interstitial H near the interface of HfSiO4 on Si(001), 0.2 Å into the amorphous HfSiO4 from interface 1, the upper (001) face of Si against HfSiO4, bonded to 1 Si at charge +1, bonded to 1 Si at charge -1
functional: r2SCAN
remark: one site in one model; shallow levels aren't counted
equilibrium charge state for any Fermi level position in the Si gap: 1 e